Calculated properties

Formula	Symmetry	Case	Method	Result
HfZr2Pt4Ge4	Immm	-	r2SCAN meta-GGA	lattice constant a 4.092 Å; lattice constant b 6.894 Å; lattice constant c 13.37 Å; density 12.61 g/cm³; mean distance to the nearest neighbour 2.578 Å; shortest distance from Zr to its first shell of neighbours 2.938 Å
Zr6Co4AgAu	I4/mmm	-0.5% uniaxial strain along [001]	r2SCAN meta-GGA	lattice constant a 4.476 Å; lattice constant c 20.55 Å; density 8.773 g/cm³; mean distance to the nearest neighbour 2.753 Å; shortest distance from Zr to its first shell of neighbours 2.693 Å; longest distance from Zr to its first shell of neighbours 3.165 Å
Sc2Co3In	P63/mmc	-	r2SCAN meta-GGA	lattice constant a 5.054 Å; lattice constant c 8.650 Å; density 6.623 g/cm³; mean distance to the nearest neighbour 2.608 Å
FeCo4Ga3	R-3m, #166	-1% equibiaxial strain in (0001)	DFT (PBEsol)	lattice constant a 3.953 Å; lattice constant c 19.81 Å; density 9.306 g/cm³; mean distance to the nearest neighbour 2.421 Å; shortest distance from Fe to its first shell of neighbours 2.421 Å; longest distance from Fe to its first shell of neighbours 2.468 Å